Computed values

| Formula | Symmetry | Case | Theory | Volume that one added Be atom takes up [Å³] | Change of the cell's net moment with one Be atom added [μB] |
|---|---|---|---|---|---|
| CuGe$_{64}$ | R$\bar{3}$m | point defect Be$_\text{i}$ | r2SCAN | 6.4 | 0.00 |
| TaV$_3$C | Pnma | point defect Be$_\text{i}$ | r2SCAN | 11.0 | 0.00 |